Crystal & Symmetry & System & Functional & Remark & Result \\
\hline
gas-phase ion-pair formation e⁻ + SiH2F(NsBu2) → SiH2F⁻ + NsBu2⁺ (rearranged) + e⁻ & - & - & PBE0-D3(BJ)//ωB97X-D3(BJ) & not checked against measurements & thermochemical threshold energy at 0 K 7.11 eV \\
sublimation 1/2 Al2(C6H14NO)2(Me)4(s) → AlC8H20NO(g) (C6H14NO has SMILES CNCC(C)(C)C[O-]) & - & molecular solid, P21/c, 2 f.u. per primitive cell & r²SCAN+rVV10//rev-vdW-DF2 & the same calculation in rev-vdW-DF2 missed its lab check on differences between like compounds & static sublimation energy (no vibrations) 140.9 kJ/mol; sublimation enthalpy at 298 K (estimated as the static energy minus 2RT) 135.9 kJ/mol \\
monoclinic HfO2 & P21/c & vanadium (V, which isn't a vacancy) on Hf's site, net spin 1 μB at charge +2 and 0 μB at charge +1 & DD-r²SCAN & the same atoms are lower as another defect; the host also self-traps holes; such values missed their lab check & vertical photoionization energy (hole release from charge +2) 2.15 eV \\
gas-phase reaction Ir(C5Me5)(chd) + NH3 → Ir(NH2)(chd) + C5Me5H & - & chd: 1,3-cyclohexadiene & PBE0-D3(BJ) & not checked against measurements & reaction enthalpy at 298 K 202.7 kJ/mol; reaction entropy at 298 K and 1 bar 55 J/(mol K) \\
bixbyite indium oxide & - & ruthenium-for-indium substitution, global-minimum configuration found for each charge state & HSE06 & the supercell may bias an open shell's anisotropy; not checked against measurements & transition level above the valence band top at a hydrostatic volume change of -1.5% (+2/+1) 1.297 eV; transition level above the valence band top at a hydrostatic volume change of +1.5% (+2/+1) 1.353 eV; transition level above the valence band top at -2% biaxial strain in the (001) plane in the most favourable orientation (+2/+1) 1.233 eV; transition level above the valence band top at +2% biaxial strain in the (001) plane in the most favourable orientation (+2/+1) 1.305 eV; transition level above the valence band top at -1% strain under uniaxial stress along [110] in the most favourable orientation (+2/+1) 1.320 eV; transition level above the valence band top at +1% strain under uniaxial stress along [110] in the most favourable orientation (+2/+1) 1.343 eV \\
reaction Ti(N(CH3)2)3Cp(g) + 3/2 [AlI3]2(g) + 11/2 H2(g) → Al3Ti(s) + 3 CH3NCH2(g) + 5/2 C2H4(g) + 9 HI(g) & - & - & RPBE//rev-vdW-DF2 & this method missed its lab check, putting depositions too far uphill & electronic reaction energy 11.62 eV; reaction free energy with each gas at 1 bar (200 °C) 6.08 eV; reaction free energy with each gas at 1 bar (300 °C) 5.04 eV; reaction free energy with each gas at 1 bar (400 °C) 4.01 eV \\
CCCHCO* fragmentation step giving CHCC* + CO* on an Co(0001) slab & - & - & rev-vdW-DF2 & this method missed its lab check & activation barrier from the adsorbed reactant 0.53 eV \\
amorphous InGaZnO$_{4}$ cooled from the melt at 270 K/ps & - & O atom (bonded to 1 In, 1 Ga and 1 Zn; 3.82 Å from the defect) at an O vacancy (charge +2; the missing O was bonded to 1 In, 1 Ga and 2 Zn; nearest metals In at 2.2 Å, Ga at 2.4 Å, Zn at 2.4 Å, Zn at 2.5 Å and In at 3.6 Å) & LAK on r²SCAN geometries & such values missed their lab check; a learned potential made the glass; the sign means little, as η is near 1 & quadrupole coupling C_Q of ¹⁷O -4.26 MHz \\
gaseous Nb(SH)3 & - & name: tris(sulfanyl)niobium & B2GP-PLYP-D3(BJ)//ωB97X-D3(BJ) & the singlet is spin-contaminated, so the true gap is probably about twice this; the neutral has a lower form & electronic energy of the singlet relative to the triplet 0.28 eV \\
the Σ3 (55-1)/(117)[1-10] asymmetric tilt grain boundary in fcc Au & - & - & r2SCAN & not checked against measurements & work of separation to the crystal's plain, relaxed faces 1.88 J/m²; work of cleaving the perfect crystal on the boundary's planes 2.11 J/m² \\
AlMe2Cl adsorbed on β-Si3N4(0001) with 6.0 Si-H and 6.0 NH per nm² & - & adsorbed without dissociation, 0.67/nm² & RPBE-D3//r²SCAN+rVV10 & not checked against measurements & adsorption energy (against half a free [AlMe2Cl]2 molecule) -0.48 eV \\
HfCl$_{2}$⁺ + Cl + 2e⁻ channel in electron ionization of gaseous HfCl$_{3}$ & - & - & ωB97M-V//ωB97X-D3(BJ) & not checked against measurements & thermochemical threshold energy at 0 K 12.71 eV \\